Calculated properties

## monoclinic hafnium(IV) oxide (P21/c, monoclinic), P_O defect, net defect charge +5, phosphorus displaced on relaxation to a quasi-interstitial position by the empty threefold oxygen site
HSE06 (partly with r2SCAN force constants) + T-matrix results
remark: not checked against measurements; the defect's scattering is probably a little low; a charged defect's resonance can depend on the cell's size; the host's anharmonic force constants fit less well than usual
lowest phonon scattering resonance frequency (sharp or broad) from phase-shift analysis: 3.0 THz

## 4H-carborundum, Ag_Si defect, 4H phase, Si h-site, charge q = 0, 3 unpaired spins
r2SCAN + T-matrix results
remark: not checked against measurements; leaves out scattering by the defect's spin or reorientation
lowest phonon scattering resonance frequency (sharp or broad) from phase-shift analysis: 3.8 THz

## boron nitride (F-43m, cubic), As_B defect, charge-neutral
r2SCAN + T-matrix results
remark: not checked against measurements
lowest phonon scattering resonance frequency (sharp or broad) from phase-shift analysis: 6.7 THz

## cubic diamond (carbon), Fe_C defect, net charge: +1, unpaired electrons: 1
r2SCAN + T-matrix results
remark: not checked against measurements; leaves out scattering by the defect's spin or reorientation
lowest phonon scattering resonance frequency (sharp or broad) from phase-shift analysis: 7.3 THz